amorphous SiO2 surface bearing 4.1 OH groups per nm², reaction O-H* + O-Cu(hfac)* → (O)2Cu* + Hhfac (later ligand exchange; following O-H* + Cu(hfac)2 → O-Cu(hfac)* + Hhfac; the grafted Cu is bonded to one O and one OH of the surface), surface cell area 1.45 nm² by transition-state theory on rev-vdW-DF2//r²SCAN+rVV10 (remark: r2SCAN+rVV10 missed its lab check on barriers; a higher saddle may lie on the way; a lower path may exist; may be largely strain; one patch of a glass that a learned potential made; the products lie above the transition state) -> log10 of the rate constant in s⁻¹ at 100 °C -5.7, log10 of the rate constant in s⁻¹ at 200 °C -1.8, log10 of the rate constant in s⁻¹ at 300 °C 0.7, log10 of the rate constant in s⁻¹ at 400 °C 2.5